{"compound": "Mn substituting for Al at the coincidence interface of RuAl(110) with N-terminated TiN(111)", "system": "substituting on the most open Al site, one solute atom per 1.64 nm², matched at 13:21 surface cells, rotated by 11.3°, TiN strained by 1.7% and -1.2%", "method": "r²SCAN", "remark": "not checked against measurements; an idealized interface, with no sites tried inside the TiN", "bulk-to-segregation-site energy difference for the solute, substitutional in bulk RuAl as reference (negative = exothermic segregation) [eV]": 0.00}
{"compound": "Mn substituting for Ru at the Σ9 (221)[1-10] symmetric tilt grain boundary in CsCl-type RuAl", "system": "one solute atom per 0.80 nm²", "method": "RPBE", "remark": "not checked against measurements", "energy of the solute at its most stable segregation site minus that on a substitutional site in bulk RuAl [eV]": -0.31}
{"compound": "Cu substituting for Al at the coincidence interface of RuAl(110) with Ta-terminated WC-type TaN(0001)", "system": "one solute atom per 1.51 nm², matched at 6:10 surface cells, rotated by 24.7°, TaN strained by 1.6% and -0.5%", "method": "r²SCAN", "remark": "not checked against measurements; an idealized interface, with no sites tried inside the TaN", "energy of the solute at its most stable segregation site minus that on a substitutional site in bulk RuAl [eV]": -0.46}
{"compound": "W substituting for Ru at the coincidence interface of RuAl(110) with O-terminated α-quartz SiO2(0001)", "system": "substituting on the most compressed Ru site, one solute atom per 1.26 nm², matched at 10:6 surface cells, rotated by 0°, SiO2 strained by 1.1% and -1%", "method": "r²SCAN", "remark": "not checked against measurements; an idealized interface, with no sites tried inside the SiO2; the partner has distorted; may not be fully relaxed; the host has moments that may be an artifact; the interface was relaxed in a higher electronic state", "bulk-to-segregation-site energy difference for the solute, substitutional in bulk RuAl as reference (negative = exothermic segregation) [eV]": -0.28}